ScPdCuNi3 intermetallic (R3m) / r²SCAN / volume: 12.8 Å³/atom